Computed values

formula & symmetry & functional & result \\
\hline
RaAs3 & C2/m & r2SCAN+rVV10 & spectral position of the reflectivity minimum 480 nm; R at the reflectance dip 35 % \\
PtZnSb & F-43m & r²SCAN & platinum 5d occupation number per atom 9.2; barycentre of the filled part of the Pt 5d band referenced to the Fermi energy -3.81 eV; zinc 3d occupation number per atom 10; barycentre of the filled part of the Zn 3d band referenced to the Fermi energy -7.37 eV; antimony 5s occupation number per atom 1.8; barycentre of the filled part of the Sb 5s band referenced to the Fermi energy -9.81 eV \\
B2 YIn & Pm-3m & r²SCAN & average Bader charge of Y 1.40 e; average Bader charge of In -1.40 e \\
CsLiNpCl6 & P-31c & r2SCAN+rVV10 & minimum lithium–chlorine bond distance d_min 2.57 Å; minimum neptunium–chlorine bond distance d_min 2.61 Å; minimum cesium–chlorine bond distance d_min 3.43 Å \\
C8H8CuN6O4 & P2_1/c & r2SCAN+rVV10 & cell volume per atom 9.8 A^3/atom \\
NpCr2Ge2 & Immm & r²SCAN & neptunium 6d occupation number per atom 2.4; barycentre of the filled part of the Np 6d band referenced to the Fermi energy -2.90 eV; neptunium 5f occupation number per atom 4.1; barycentre of the filled part of the Np 5f band referenced to the Fermi energy -0.83 eV; chromium 3d occupation number per atom 5.0; barycentre of the filled part of the Cr 3d band referenced to the Fermi energy -1.88 eV \\
Ca6Zn16N & Im-3m & r²SCAN & average Bader charge of Ca 1.34 e; average Bader charge of Zn -0.38 e; average Bader charge of N -2.03 e \\
KSrAsO4 & P2_12_12_1 & r²SCAN & Bader volume averaged over K sites 18.2 Å³; Bader volume averaged over Sr sites 16.8 Å³; Bader volume averaged over As sites 7.6 Å³; Bader volume averaged over O sites 16.1 Å³ \\
Gd2YMg3Rh2Cu & Amm2 & r²SCAN & DOS(E_F) 0.62 per eV per atom \\
Ba3Pt4Bi4 & P-1 & r2SCAN+rVV10 & Bader volume averaged over Ba sites 27.4 Å³; Bader volume averaged over Pt sites 28.7 Å³; Bader volume averaged over Bi sites 30.1 Å³ \\
Th2Pd & I4/mcm & r²SCAN & bulk modulus B_0 86 GPa \\
ordered Hf0.5Ti0.5Si2 & Amm2 & r²SCAN & absorption cross section per unit volume of a small sphere in water from 400 to 700 nm 9.4 μm²/μm³; absorption cross section per unit volume of a small sphere in water from 700 to 1350 nm 4.1 μm²/μm³ \\